Calculations on the Au(Si)-Li(i) associate in silicon (-2 charge state, C_3v configuration) with PBEsol at r²SCAN's lattice yield a defect bond length d_Li-Au from a single-k-point calculation in the 64-site supercell of 2.418 Å. With r²SCAN+rVV10, we obtain for the Cr(001)/P4mm-BaTiO3(001)/Cr(001) junction in short circuit (16 cation planes thick, ending in TiO2 below and BaO above, bcc Cr strained to fit the film, abrupt single-domain model, polarized away from the top interface, planes counted from the interface that the polarization points away from) (remark: not checked against measurements) a mean Bader charge per cation in cation plane 13 of 1.56 e, a mean Bader charge per cation in cation plane 14 of 2.27 e, a mean Bader charge per cation in cation plane 15 of 1.57 e and a mean Bader charge per cation in cation plane 16 of 1.85 e. With HSE06, we obtain for the Mg(Al)-Ti(Al) associate in aluminum nitride (charge +1, spin 1/2, about Cs symmetry, nucleus: Al with 4 N at 1.89 Å, 2.87 Å from the atom with the most spin) a ²⁷Al CQ of 1.08 MHz, a quadrupolar asymmetry parameter ηQ of 0.02, a spin-up minus spin-down electron count in the atom's Voronoi cell of -0.005 electrons, a s-projected spin magnetization within the atom's PAW sphere of 0.001 electrons, a p-orbital spin population in the atom's PAW sphere of -0.002 electrons and a d-orbital spin population in the atom's PAW sphere of -0.001 electrons. Calculations on the La(Zr)-H(i) associate in HZO [No. 7] (polar orthorhombic phase, Hf and Zr in alternate (001) planes, charge -1, spin 1/2, about C1 symmetry, nucleus: Zr with 7 O at 2.12 to 2.38 Å and 1 H at 2.43 Å, with the most spin) with PBEsol on HSE06 geometries (remark: not checked against measurements; this charge is never the stable one) yield a ⁹¹Zr nuclear quadrupole coupling constant (NQCC) of -16.4 MHz. With LAK on r²SCAN geometries, we obtain for Tl-doped 4H-SiC (P6₃mc, 1.3×10²¹ cm⁻³, 2.78% of C sites substituted) (neutral dopant in a periodic supercell, hexagonal site with 4 Si neighbors, undoped r2SCAN lattice parameters, 3m site symmetry, without SOC) (remark: not checked against measurements; another form is close in energy, and other methods may prefer it) a valence-band shift ΔEv relative to the undoped crystal, aligned at the host cores of -0.178 eV, a spectral weight retained by the valence band edge of 81 %, a Tl-projected weight of the valence-band edge of 0.7 %, a VBM exchange splitting ΔEex (minority − majority) of 0.012 eV, a conduction-band shift ΔEc relative to the undoped crystal, aligned at the host cores of -0.036 eV and a spectral weight retained by the conduction band edge of 84 %. Calculations on the reaction Ge-O + CH3OH → Ge-OCH3 + H-O of one molecule with one Ge-O bond in amorphous GeO2 (at one 1.76 Å bond picked as typical, with the attacked Ge bonded to 4 O, and the leaving O to 2 Ge at an angle of 126° to the bond) with r²SCAN on r²SCAN+rVV10 geometries (remark: the same calculation in r2SCAN+rVV10 missed its lab check on reaction energies; a learned potential made the glass; the attacked bond doesn't fully break) yield an overall reaction energy from the free gas molecule and guest-free glass to the product (negative if downhill) of 0.65 eV. Calculations on rock salt AlN with Li on 2.08% of the cation sites and Si on 4.17% of the cation sites (stress-free, one quasi-random Al45Si2LiN48 cell) with HSE06 on r²SCAN+rVV10 geometries (remark: this method missed its lab check) yield a calculated band gap (counting any defect levels) of 5.43 eV. Calculations on H_i close to the Si(110)–SiO2 boundary (depth 0.3 Å in Si (interface 1), bonded to 1 Si in charge state +1 and to 1 Si in charge state -1) with r2SCAN (remark: one site in one model; a metastable level in HSE06; its rebonding leaves an atom further out short of a bond; the same calculation in HSE06 missed its lab check) yield a thermodynamic transition level ε(0/-1) relative to the Si valence band maximum of 0.35 eV. With r²SCAN + T-matrix and Boltzmann transport, we obtain for a Cu(Si) center in 3C-silicon carbide (defect conc. 1E20/cm3, q = -1, 2 unpaired e⁻, excl. free-carrier scattering) (remark: this method missed its lab check on dopants that give free carriers; the defect's scattering is probably a little low; leaves out scattering by the defect's spin or reorientation; may not be converged in the phonon mesh; rough, as its electronic state depends on the k-points; sensitive to a small gap between the defect's levels) a κ_lat at room temperature with the defect modeled as a pure force-constant perturbation of 145 W/(m·K). With r2SCAN, we obtain for diffusion of Br through the fcc Rh lattice (remark: this method missed its lab check) a Q (formation + migration) of 2.88 eV. With PBEsol, we obtain for the band of the Si-O stretch of OH bonded to Hf and Si (one mode per cell) at the reacting site after the step Ge-O-H* + HfCl4 → Ge-O-HfCl3* + HCl (earlier: GeCl4 binds at O-H and loses Cl as HCl, then H2O replaces the grafted group's Cl with OH, releasing HCl (three times)) on low-cristobalite SiO2(101) (single-silanol coverage: 4.9 nm⁻²) (slab model with a cell area of 1.6 nm²) (remark: not checked against measurements; the product may have lower forms; less sure, as it couples to atoms that were held) an out-of-plane IR intensity per cell of 17 km/mol. With PBEsol on HSE06 geometries, we obtain for a Ge vacancy (charge -1; spin moment 1 μB; 3.5 Å into the Si0.5Ge0.5 from the interface; nearest its centre are Si at 1.9 Å, Si at 2.0 Å and Ge at 2.0 Å) in a stack of pseudomorphic Si0.5Ge0.5 on Si(001) (remark: atoms' shifts narrowly missed their lab check; one small model of the interface) a Si 2p ΔBE due to the defect (initial state, single atom, r = 1.9 Å from the defect centre) of 0.29 eV, a Si 2p ΔBE due to the defect (initial state, single atom, r = 2.0 Å from the defect centre) of 0.19 eV, a Ge 2p ΔBE due to the defect (initial state, single atom, r = 2.0 Å from the defect centre) of -0.50 eV, a Ge 2p ΔBE due to the defect (initial state, single atom, r = 2.1 Å from the defect centre) of -0.50 eV, a mean defect-induced chemical shift of the silicon 2p binding energy (initial state, 2 atoms at 3.5 Å from the defect centre) of 0.11 eV and a Si 2p ΔBE due to the defect (initial state, single atom, r = 3.7 Å from the defect centre) of -0.12 eV. With PBE0-D3(BJ)/SMD//B3LYP-D4, we obtain for the oxidative reaction of CH3C(O)OOH with the Ge–Ge linkage of GeH2(GeH3)–GeH3 (a molecular model of germanium) in aqueous medium (3 additional explicit water molecules, 1 M etchant, single-step oxidation) (remark: this method missed its lab check; the change with temperature is unreliable; ωB97M-V's barriers for Ge and SiGe are far above those from measured etch rates) a log10 of the pseudo-first-order Eyring rate constant per bond in s⁻¹ at 80 °C and 1 mol/L etchant of -6.9. With ωB97M-V with measured sublimation enthalpies, we obtain for the reaction Pt(CH3)2(CO)2(g) + HCOOH(g) → Pt(s) + CO2(g) + 2 CO(g) + 2 CH4(g) (remark: this method missed its lab check) a reaction enthalpy at 298 K of -1.90 eV. Calculations on an O atom (bonded to 1 In, 1 Ga and 1 Zn; 3.19 Å from the defect) at an O vacancy with one H 2.9 Å away (charge -1; as H on metal; the missing O was bonded to 3 In; the metals nearest to the vacant site are In at 1.9 Å, In at 1.9 Å, In at 2.0 Å, Zn at 2.9 Å and Ga at 3.5 Å) in amorphous InGaZnO4 quenched at 3 K/ps with r2SCAN (remark: not checked against measurements; a learned potential made the glass; metals trap two of the electrons, and in HSE06 such forms are almost never as stable as charge +1; includes a lasting rearrangement of the glass; without the cell's charged background, about 0.2 eV higher per unit of positive charge; with the core hole its sign may differ) yield an initial-state chemical shift of the O 1s binding energy from its mean in the defect-free film of -0.27 eV and a defect-induced initial-state shift in the O 1s binding energy of the same atom of 0.09 eV. Calculations on the etch step *RuF2 + *F → RuF3(g) (the Ru is an adatom, and takes F from the terrace) on RuAl(110) with 4.0 F per nm² on its terrace (in-plane supercell area: 1.00 nm2) with RPBE//r²SCAN+rVV10 (remark: not checked against measurements; a higher saddle may lie on the way; a structure isn't fully relaxed; its electronic state is in doubt; r2SCAN+rVV10's magnetism here may be an artefact; the open-shell product is less sure) yield a largest cumulative energy rise from any state to a later one on the reaction and desorption pathway of 3.74 eV. With r²SCAN+rVV10, we obtain for the reaction Ni* + en(g) → Ni(en)* (en = ethylenediamine) at the added Ni atom (originally bonded to 4 Cl) on NiCl2(10-14) surface with one added formula unit of NiCl2 (in-plane supercell area: 1.44 nm2) (remark: not checked against measurements) an energy of reaction for ligand uptake of -2.99 eV. Calculations on Ge(100)-(2×1), with one Cl on each dimer atom, after replacing 1.6 Cl per nm² by F (1.28 nm² cell) with HSE06//r²SCAN+rVV10 (remark: r2SCAN+rVV10 missed its lab check on level shifts) yield a vacuum-level shift ΔE_vac from the unmodified surface, with the slab-interior potential as reference of 0.16 eV. With LAK on r²SCAN+rVV10 geometries, we obtain for 2H-MoTe2 (P63/mmc) with I on 2.08% of the Te sites (5.4×10²⁰ cm⁻³) (bulk layered crystal, periodic array of neutral dopants, at the undoped r2SCAN+rVV10 lattice, no spin-orbit coupling) (remark: not checked against measurements) a valence-band shift ΔEv relative to the undoped crystal, aligned at the host cores of -0.021 eV, a spectral weight retained by the valence band edge of 99 %, an I-projected weight of the valence-band edge of 0.1 %, a VBM exchange splitting ΔEex (minority − majority) of 0.039 eV, a conduction-band shift ΔEc relative to the undoped crystal, aligned at the host cores of -0.044 eV and a spectral weight retained by the conduction band edge of 87 %. Calculations on the reaction SiH3CH3* → CH3* + SiH3* on Ni/Si-terminated NiSi(111) precovered with 0.6 iPr-dad per nm² (1.54 nm² cell, iPr-dad: 1,4-diisopropyl-1,4-diazabutadiene) with r²SCAN+rVV10//rev-vdW-DF2 (remark: the same calculation in rev-vdW-DF2 missed its lab check on clean surfaces' barriers; an adsorbed state may be short-lived; a lower path, on which other bonds change too, may exist) yield an activation energy from the adsorbed reactant of 1.73 eV. With HSE06-D3(BJ)//r²SCAN+rVV10, we obtain for the ligand transfer Cl* + HCOOH → HCOO* + HCl, which hands HCOO to a top Hf atom (originally bonded to 4 O and 3 Cl) on HfO2(-111) (monoclinic, chlorinated surface, 9.2 Cl/nm²) (in-plane supercell area: 1.31 nm2) (remark: not checked against measurements; includes the strain of a crowded layer) an E_rxn for the most stable form of the surface found, isolated reactants to isolated products of -0.26 eV. Calculations on an O atom (neighbours Zn at 2.02 Å (which has 4 O), Zn at 2.02 Å (4 O), Zn at 2.05 Å (4 O), In at 2.15 Å (5 O); 1.66 Å from the defect) at an O vacancy (charge +2; the missing O was bonded to 1 In and 3 Zn; nearest metals Zn at 1.8 Å, In at 2.5 Å, Zn at 2.5 Å, Zn at 2.6 Å and In at 3.3 Å) in amorphous In-Zn-O with In:Zn = 1:2 with r2SCAN (remark: not checked against measurements; a learned potential made the glass; includes a lasting rearrangement of the glass; without the cell's charged background, about 0.2 eV higher per unit of positive charge; with the core hole its sign may differ) yield an initial-state chemical shift of the O 1s binding energy from its mean in the defect-free film of 0.68 eV and a defect-induced initial-state shift in the O 1s binding energy of the same atom of 0.81 eV. With HSE06 on r²SCAN geometries, we obtain for a Ga atom (bonded to 4 O; 3.70 Å from the defect) at an O vacancy with one H 2.4 Å away (charge -1; as H on metal; the missing O was bonded to 1 Ga and 3 Zn; the metals nearest to the vacant site are Zn at 1.6 Å, Ga at 1.8 Å, Zn at 2.0 Å, Zn at 2.5 Å and Zn at 3.5 Å) in amorphous Ga-Zn-O with Ga:Zn = 1:2 (remark: such values missed their lab check; a learned potential made the glass; metals trap two of the electrons, and in HSE06 such forms are almost never as stable as charge +1) a ⁷¹Ga NMR quadrupolar coupling parameter C_Q of -21.2 MHz. With r2SCAN, we obtain for an O vacancy with added NH near the interface of SiO2 on relaxed Si0.25Ge0.75(001) (0.0 angstroms inside the SiO2 (amorphous) from interface 1) (remark: one site in one model; shallow levels aren't counted) a q (E_VBM ≤ EF ≤ E_CBM, Si0.25Ge0.75) of 0.00 e.